Calculations on CuGaSi₂ (P3̄m1) with r2SCAN yield a mass per unit volume of 4.53 g/cm^3, a decomposition energy (negative if stable) of 62 meV atom⁻¹, an atomisation energy per atom of 4.01 eV per atom and a total density of states (TDOS) at E_F of 0.12 per eV per atom.
With r2SCAN, we obtain for HfMo₃O₆ (P6₃/mcm) a mass per unit volume of 8.26 g/cm^3, a decomposition energy (negative if stable) of 422 meV atom⁻¹, an atomisation energy per atom of 6.01 eV per atom and a total density of states (TDOS) at E_F of 0.36 per eV per atom.